First-principles data

FePd3 [P63/mmc], Ru substituting for Fe, 1 in 6
functional: r2SCAN
substitutional energy: 1.12 eV

cubic SnTe, ruthenium substituting for tin, 1 in every 16 substituted
functional: r2SCAN
unit cell dimension a: 6.324 angstrom
mean distance between the dopant and its 6 nearest neighbours: 2.786 angstrom
change in average atomic volume: -2.196 %

Fe2CoGaC [P2/m]
functional: r2SCAN
density of electronic states g(E) within roughly 0.4 eV on either side of the Fermi level: 0.575 states/eV per atom
spin polarization ratio near the Fermi energy: -42.23 %
maximum local spin moment: 2.155 Bohr magnetons

trigonal Ti6Ta2Mo [P-3, #147]
functional: r2SCAN
remark: doubtful: it includes the strain energy of another functional's geometry
heat of formation: 0.03 eV atom⁻¹

orthorhombic Al3PAsSb [C222_1, #20], gallium substituting for aluminum (next to 2 P and 2 Sb), 1 in every 12 substituted
functional: r²SCAN+rVV10
remark: doubtful: it includes the strain energy of another functional's geometry
substitutional energy: 0.26 eV

rhombohedral KNbO3, yttrium substituting for niobium, 1 in every 7 substituted
functional: PBEsol
net spin magnetization integrated over the cell: 2 Bohr magnetons
maximum local spin moment: 0.167 Bohr magnetons

monoclinic BaMoW2Se3 [P2_1/m, #11]
functional: PBEsol
cell volume per atom: 21.9 A^3/atom

monoclinic Ga4As3Bi [C2, #5], germanium substituting for arsenic (site 1 of 2), 1 in every 18 substituted
functional: r2SCAN
remark: doubtful
substitutional energy: 0.89 eV

rhombohedral LiYPo2 [R-3m, #166]
functional: rev-vdW-DF2
harmonic average of the effective mass of holes over crystal directions: 0.268 m₀

tetragonal BaCaNi2Si2 [P4mm, #99], potassium substituting for barium, 1 in every 4 substituted
functional: r2SCAN
unit cell dimension a: 3.971 angstrom
c: 8.844 angstrom
mean distance between the dopant and its 8 nearest neighbours: 3.478 angstrom
change in average atomic volume: -0.100 %

triclinic AsNbO4 [P-1, #2], tin substituting for arsenic, 1 in every 6 substituted
functional: DSH
remark: doubtful
calculated widest gap in the density of states around EF: 1.813 eV

triclinic LaY5SbAs5 [P1, #1]
functional: MS-PBEl
calculated band-gap energy: 0.00 eV

monoclinic NpSi2 [C2/c, #15], neutral neptunium-site vacancy, 24 atoms per supercell
functional: optPBE-vdW
density of electronic states g(E) within roughly 0.4 eV on either side of the Fermi level: 1.686 states/eV per atom
spin polarization ratio near the Fermi energy: 8.09 %
net spin magnetization integrated over the cell: 4.013 Bohr magnetons
maximum local spin moment: 3.570 Bohr magnetons

hexagonal Cu3Sn [P6_3/mmc, #194], gold substituting for tin, with 25% gold
functional: HSEsol
density of electronic states g(E) within roughly 0.4 eV on either side of the Fermi level: 0.218 states/eV per atom

TlCoF6 [R-3], Zn substituting for Co, 1 in 4
functional: r2SCAN
net spin magnetization integrated over the cell: 13 Bohr magnetons
maximum local spin moment: 3.294 Bohr magnetons

trigonal TaW4Mo [P-3m1, #164]
functional: PBEsol
cell volume per atom: 15.9 A^3/atom

monoclinic Ti3SiGe5 [C2, #5]
functional: vdW-DF-cx
remark: doubtful: it includes the strain energy of another functional's geometry
mixing energy relative to TiSi2 and TiGe2 in the P6222 structure: 12.01 meV/atom

CaNiIn2, (001)-cut slab, t ≈ 8 Å, outermost In atoms replaced with Cd
functional: AM05
vacuum work function: 3.44 eV

Ta2RuCoSi2 [R-3m], neutral Si vacancy, 24-atom cell, from the pure elements
functional: rev-vdW-DF2
remark: doubtful: it includes the strain energy of another functional's geometry
E_f: 1.75 eV

Ta3Ru2Al [P4/mmm], (110) surface, 8.4 Å film
functional: PBEsol
density of electronic states g(E) within roughly 0.2 eV on either side of the Fermi level: 0.599 states/eV per atom

thortveitite-type In2Ge2O7, tungsten substituting for indium, 1 in every 6 substituted
functional: r2SCAN
substitutional energy: 2.02 eV

tetragonal Ag2CuAlSe4 [I-4, #82], neutral selenium-on-silver antisite (site 1 of 2), 32-site supercell, all Δμ = 0 relative to the elemental phases
functional: LDA
remark: doubtful: it includes the strain energy of another functional's geometry
E_f: 0.60 eV

CoNi5S8 [I-4m2], neutral S interstitial, 28-atom cell
functional: r2SCAN
density of electronic states g(E) within roughly 0.4 eV on either side of the Fermi level: 0.543 states/eV per atom

rhombohedral ScInSe2(11-20) [R-3m, #166], 7.7 Å thick layer
functional: LDA
electron affinity (EA): 3.91 eV